Calculated properties

## LaYRu2Pb2Si2 (space group P-1)
HSEsol results
electronic DOS in a window of about ±0.4 eV centered on the Fermi energy: 0.292 states/eV per atom
ΔE_mix vs. P21/m LaRuPbSi and P21/m YRuPbSi: 7.849 meV/atom

## ScNbCo2(110) (space group P4/mmm), 4.3-Å-thick slab
PBEsol results
electronic DOS in a window of about ±0.2 eV centered on the Fermi energy: 0.872 states/eV per atom
largest local spin magnetic moment μ_spin: 0.000 Bohr magnetons

## V3PN (space group Cmcm), (110) surface, 5.9 Å film
r2SCAN results
surface energy σ: 2.20 J m-2

## Ti4MoAl3 (space group Cm), neutral Ti_Al (next to 3 Al, 2 Mo and 7 Ti), supercell of 32 atoms
PBEsol results
electronic DOS in a window of about ±0.4 eV centered on the Fermi energy: 0.903 states/eV per atom